First-principles data

Within MS-PBEl, Sc3Ir2Ag3 in P-62m is found to have a ΔH<sub>f</sub> of -0.52 eV per atom.

Within vdW-DF3-opt1, rhombohedral Mg<sub>4</sub>Hg<sub>3</sub>S<sub>6</sub>Se in R3m, rhombohedral is found to have a ΔH<sub>f</sub> of -0.94 eV per atom.

tetragonal Ca<sub>2</sub>LiPt<sub>4</sub>Ge<sub>3</sub> in P-4m2, tetragonal was studied in DFT (r2SCAN), where its ΔH<sub>f</sub> equals -0.87 eV per atom.

Within AM05, trigonal RuCu<sub>3</sub>Al<sub>6</sub> in P3m1, trigonal is found to have a ΔH<sub>f</sub> of -0.30 eV per atom.

monoclinic zinc tin arsenide (ZnSnAs<sub>2</sub>) in Cm, monoclinic was studied in DFT (PBEsol) (remark: doubtful: it relaxed to a cell whose proportions differ from the given one's by over 8%), where its ΔH<sub>f</sub> equals -0.12 eV per atom. In experiments on ZnSnAs2 (I-42d), the formation enthalpy is -58.6 kJ/mol.

monoclinic NbSn<sub>2</sub>Se<sub>6</sub> in C2/m, monoclinic was studied in r2SCAN+D3(BJ), where its ΔH<sub>f</sub> equals -0.56 eV per atom.

Within PET-OMat-S (machine-learned potential), tetragonal Mn<sub>4</sub>Pd<sub>5</sub> in I4/mmm, tetragonal (remark: not the ground state) is found to have a ΔH<sub>f</sub> of -0.17 eV per atom.

Within DFT (LDA), C10H10F6BrN2P in C2/m (remark: doubtful: it includes the strain energy of another functional's geometry) is found to have a ΔH<sub>f</sub> of -0.77 eV per atom.

tetragonal NiCoGe in I4mm, tetragonal was studied in hybrid DFT (HSE06) (remark: doubtful: it relaxed to a cell whose proportions differ from the given one's by over 8%), where its ΔH<sub>f</sub> equals -0.13 eV per atom.

orthorhombic Ca<sub>2</sub>HfSc<sub>3</sub>Ir<sub>4</sub> in C222, orthorhombic was studied in MACE-MPA-0 (machine-learned potential), where its ΔH<sub>f</sub> equals -0.72 eV per atom.

PbCd3S4 in Cm was studied in DFT (PBEsol), where its ΔH<sub>f</sub> equals -0.52 eV per atom.

monoclinic Nb<sub>2</sub>PdSe<sub>4</sub> in C2/m, monoclinic was studied in PET-MAD-S 1.6 (machine-learned potential), where its ΔH<sub>f</sub> equals -0.83 eV per atom.